{"formula": "ZnTlGaO4", "sg": "R3m", "xc": "SevenNet-0+D3(BJ) (machine-learned potential)", "ΔHf [eV atom⁻¹]": -1.4}
{"formula": "NbMoSe4", "sg": "P-6m2", "case": "Bi substituting for Se (next to 3 Mo), 25% Bi", "xc": "r2SCAN+D3(BJ)", "near-Fermi-level density of states (DOS, window half-width ≈ 0.4 eV) [states/eV per atom]": 0.678}
{"formula": "WC-type NbN(11-20) slab", "case": "8.8 Å thick", "xc": "DFT-PBEsol", "WF [eV]": 4.2, "measured": "NbN (phase not stated): work function = 3.92 eV"}
{"formula": "Ag3SBr", "sg": "R3", "case": "Te_{S} defect, 1-in-7 replacement", "xc": "DFT-PBEsol", "substitution energy E_sub [eV]": 0.1}